Within r2SCAN on HSE06 geometries, the B_Al–S_N complex in wurtzite AlN [P63mc] (charge 0, spin 1/2, about Cs symmetry, nucleus: Al with 4 N at 1.90 to 1.93 Å, 3.12 Å from the atom with the most spin, mean of 2 alike) (remark: this charge is never the stable one; the isotropic part lacks core polarization) is found to have a ²⁷Al Fermi contact coupling A_iso of 27.7 MHz and a ²⁷Al dipolar hyperfine coupling b (A_∥ = a_iso + 2b) of 1.76 MHz.